Q: What does r²SCAN give for LiLa₂RuO₆(011) in No. 14?
A: The E_surf is 0.97 J m⁻².

Task: estimate the r²SCAN result for VReSi₄(101̄2) in No. 181.
Answer: E_surf 2.00 J m⁻²

Q: What does r²SCAN give for the (100) surface of MnCo3B2 in Fmm2?
A: The E_surf is 2.74 J m⁻².

Task: estimate the r²SCAN result for the (10-12) surface of TiTa4N5 in P63/mmc.
Answer: E_surf 2.83 J m⁻²

Q: What does r²SCAN give for the (201) surface of ζ-V2O5 in C2/m?
A: The E_surf is 0.17 J m⁻².

Task: estimate the r²SCAN result for the (10-10) surface of MgPtCdGa in P-3m1.
Answer: E_surf 1.11 J m⁻²

Task: estimate the r²SCAN result for LiCrSiO₄(010) in No. 62.
Answer: E_surf 1.20 J m⁻²

Task: estimate the r²SCAN result for Ta₂₆C₂₇(101̄4) in No. 166.
Answer: E_surf 2.42 J m⁻²

Q: What does r²SCAN give for PbInGe₄N₇(0001) in No. 159 (remark: perhaps lowered by a distortion)?
A: The E_surf is 1.55 J m⁻².

Q: What does GGA-PBEsol give for La₄Cu₂Te₃(203̄) in No. 12?
A: The E_surf is 0.62 J m⁻².

Task: estimate the r2SCAN+rVV10 result for Ba₂BiInS₅(011) in No. 62.
Answer: E_surf 0.38 J m⁻²

Task: estimate the r2SCAN+rVV10 result for Ti₃Hg₄B₄(0001) in No. 164.
Answer: E_surf 0.65 J m⁻²